First-principles data

| crystal | symmetry | system | theory | remark | result | experiment |
|---|---|---|---|---|---|---|
| In3AlO6 | R3 | - | SevenNet-l3i5 (machine-learned potential) | - | elastic constant C44 66.83 GPa; Poisson's ratio (Hill average) 0.310; longitudinal speed of sound in a polycrystal 6.325 km/s; transverse speed of sound in a polycrystal 3.322 km/s; elastic Debye temperature 483.7 K | - |
| PbTaO3Se | No. 38 | - | DFT (PBE) | doubtful: it includes the strain energy of another functional's geometry | formation energy -1.64 eV per atom | - |
| GeSi9 | Cm | +1% uniaxial strain along [010] | HSE06@PBE | - | theoretical smallest direct gap 1.535 eV | - |
| In2CTe | R3m | +1.5% biaxial strain in the (0001) plane | DFT (PBEsol) | - | lattice constant a 4.006 Å; lattice constant c 21.53 Å; density 6.147 g/cm³; mean distance to the nearest neighbour 2.373 Å; shortest distance from In to its first shell of neighbours 2.173 Å; longest distance from In to its first shell of neighbours 2.336 Å | - |
| TaVN2 | No. 156 | external pressure of 4.5 GPa | DFT (PBEsol) | - | volume 11.4 Å³ per atom | - |
| InGa3Al2N6 | No. 6 | - | LAK | - | electron effective mass 0.23 electron masses | - |
| TaNbP2 | Imm2 | - | DFT-LDA | - | volume 15.3 Å³ per atom | - |
| YLuO3 | No. 156 | - | HSE06@PBE | - | theoretical smallest direct gap 6.268 eV | - |
| BaPd2PSb | No. 99 | biaxial ε∥ = -2%, (001) plane | DFT (PBE) | - | theoretical band gap 0.00 eV | - |
| Ni8In3Bi | P-6m2 | at 1.5 GPa | SevenNet-0 (machine-learned potential) | - | volume 14.3 Å³ per atom | - |
| Ni2TaSi | No. 99 | - | DFT (PBE) | - | theoretical band gap 0.00 eV | - |
| C15 CaAl2 | No. 227 | - | DFT (PBE) | - | bulk modulus 57 GPa | bulk modulus 47 GPa |
| AlB7N6P2 | Cm | - | PBE+D3(BJ) | - | theoretical band gap 0.57 eV | - |
| LuScO3 | No. 160 | - | MACE-MPA-0 (machine-learned potential) | - | elastic constant C44 69.61 GPa; Poisson's ratio (Hill average) 0.323; longitudinal speed of sound in a polycrystal 5.920 km/s; transverse speed of sound in a polycrystal 3.028 km/s; elastic Debye temperature 426.7 K | - |
| Zn2SeTe | P3m1 | - | DFT (PBE) | without LO-TO splitting | highest zone-center phonon 198 cm⁻¹ | - |
| Cd2ZnF6 | No. 71 | - | PET-MAD-S 1.6 (machine-learned potential) | - | volume 12.1 Å³ per atom | - |